Crystal & System & Theory & Remark & Relative energy of the initial state (zero: separated neutral dangling bond and H$_2$O gas molecule) [eV] & Transition-state energy relative to the isolated neutral dangling bond and gas-phase H$_2$O [eV] \\
\hline
gallium dangling bond back-bonded to three nitrogen atoms near the interface of SiO$_2$ on polar Al$_{0.25}$Ga$_{0.75}$N faces & 0.6 Å into the Al0.25Ga0.75N from interface 1, the metal face, (0001), of Al0.25Ga0.75N against SiO2, total charge 0, reaction: Ga• + H2O → Ga-OH + H & HISS & one path at one site in one model; the released atom ends up bonded, not free; not checked against measurements & -2.31 & -0.30 \\